Computed values

GW (G0W0@PBEsol) predicts that HfZrO4 (P-4m2, No. 115) (+1.6% axial strain in the [001] direction) has a calculated smallest direct gap of 6.084 eV.